First-principles data

* Mg₃Zn₅O₈ [P3m1, no. 156], strained +4.5% in shear between [112̄0] and [0001]: PW91 CBM effective mass 0.24 mₑ
* Ga₄Al₃As₇ [R3m, no. 160]: DFT-LDA CBM effective mass 0.06 mₑ
* BaPbZr2O6 [Pmm2]: DFT (PBE) CBM effective mass 0.63 mₑ
* SnO₂ [P3₂21, no. 154]: mBJ CBM effective mass 0.47 mₑ [measured: SnO2 (P42/mnm): electron mass 0.3 m_e (density-of-states)]
* Pb₂BiNbO₆ [Amm2, no. 38], -3% (010) biaxial strain: RPBE (remark: doubtful: it relaxed to a cell whose proportions differ from the given one's by over 8%) CBM effective mass 0.50 mₑ
* TlAu₇O₄ [C2/m, no. 12]: r2SCAN meta-GGA CBM effective mass 0.40 mₑ
* cinnabar HgTe, +2% (0001) biaxial strain: PBE+D3(BJ)-ATM+SOC CBM effective mass 0.41 mₑ [measured: unstrained HgTe (phase not stated): electron mass 0.03 m_e (weighted average over directions)]
* TaNbO₅ [P2/m, no. 10], +0.75% (001) biaxial strain: DFT (PBEsol) (remark: doubtful) CBM effective mass 0.43 mₑ
* SbScO₃ [P4mm, no. 99]: r2SCAN meta-GGA CBM effective mass 0.31 mₑ
* InAlS3 [Cm], -3% uniaxial strain along [010]: DFT-LDA CBM effective mass 0.39 mₑ
* InAlPAs [R3m], -1.5% biaxial strain in the (0001) plane, other dimensions held: r2SCAN meta-GGA CBM effective mass 0.33 mₑ
* YInN2 [P4/nmm]: DFT (PBEsol) CBM effective mass 0.27 mₑ
* Zn₂GeSiN₄ [Pc, no. 7], -0.5% [001] uniaxial strain: DFT-LDA CBM effective mass 0.26 mₑ
* K₅LiS₆ [Amm2, no. 38]: r2SCAN meta-GGA CBM effective mass 0.56 mₑ
* Al₄TeSeS₂ [P3m1, no. 156]: PBE+D3(BJ) CBM effective mass 0.63 mₑ
* HfPtS₂Se₂ [Pm, no. 6]: DFT (PBE) CBM effective mass 0.49 mₑ
* Ba₃Ti₂SnO₉ [Cmmm, no. 65], strained +2.25% in shear between [010] and [100]: DFT (PBE) (remark: doubtful) CBM effective mass 1.53 mₑ
* Hf₂ZrS₂Se₄ [Cm, no. 8]: r²SCAN+D3(BJ) (remark: doubtful) CBM effective mass 0.57 mₑ
* ScGaAl₂O₆ [R3, no. 146]: DFT (PBEsol) CBM effective mass 0.46 mₑ
* In₃SbSeTe₅ [Cm, no. 8]: DFT (PBE) CBM effective mass 0.31 mₑ
* SrCaTi₂O₆ [P4/mmm, no. 123], fixed BaCaTi₂O₆ cell: LAK CBM effective mass 0.65 mₑ
* BaPbZrHfO₆ [Pmmm, no. 47], fixed BaPbZrTiO₆ cell: DFT (PBEsol) (remark: doubtful) CBM effective mass 0.61 mₑ
* WMoS₄ [P6̄m2, no. 187], +1.5% (0001) biaxial strain: r²SCAN+rVV10 CBM effective mass 0.60 mₑ
* Ga₂SeS [R3m, no. 160], strained +1.12% in shear between [11̄00] and [0001]: PBE+D3(BJ) CBM effective mass 0.15 mₑ